1. gamma-TeO2 [P212121], (100) surface, 8.6 Å film: HSE06 EA 3.65 eV
2. ClO$_{2}$SbSr [P2$_{1}$/m], (010) facet, film thickness 6.2 Å: HSEsol EA 1.54 eV
3. InPS2Se2 [C2], (100) surface, 14.7 Å film: r2SCAN-L EA 4.24 eV
4. ordered GaP$_{0.5}$Sb$_{0.5}$ [I-42d], (110) facet, film thickness 8.2 Å: r2SCAN+D3(BJ) EA 3.99 eV
5. BaBi$_{2}$Mg$_{2}$ [I4/mmm], (101) facet, film thickness 13.2 Å: HISS EA 3.55 eV
6. lead(II) oxide [P2$_{1}$2$_{1}$2$_{1}$], (010) facet, film thickness 8.2 Å: HSE06 EA 1.89 eV
7. CoPSe [P213], (001) surface, 13.8 Å film: r2SCAN EA 4.82 eV
8. ordered Mg$_{2}$Si$_{0.25}$Sn$_{0.75}$, slab cut parallel to the (111) plane, thickness t ≈ 12 Å: LDA EA 3.36 eV
9. BiScSe$_{3}$ [P2$_{1}$/m], (010) facet, film thickness 3.9 Å: r2SCAN EA 3.82 eV
10. CsInBr3 [P-1], (010) surface, 15.0 Å film: TPSS EA 2.89 eV
11. Cd$_{2}$S$_{2}$SeSn [P3m1], (11-20) facet, film thickness 7.9 Å: SOGGA EA 3.90 eV
12. AsNaS$_{2}$ [C2/c], (001) facet, film thickness 11.0 Å: PBEsol EA 4.20 eV
13. rhombohedral barium bismuthate, (10-10) facet, film thickness 7.1 Å: vdW-DF3-opt2 EA 4.23 eV
14. MnO$_{4}$Ti [I-4m2], (100) facet, film thickness 3.7 Å: HSE06 EA 5.48 eV
15. ordered HfS$_{1.5}$Se$_{0.5}$ [Pm], 2D form, 4-layer-thick film: rVV10 EA 5.27 eV
16. titanium dichloride, 2D form: LDA EA 3.51 eV